Within vdW-DF2, a (101̄1)-oriented surface of Y₃La₂ in R3̄m (film thickness 9.3 Å) is found to have a density of states within about 0.2 eV of the Fermi energy of 2.021 states/eV per atom.
A (100)-oriented surface of Ga₂Co₂Y in P4/nmm (film thickness 4.0 Å) was studied in DFT (PBEsol), where its density of states within about 0.2 eV of the Fermi energy equals 0.921 states/eV per atom.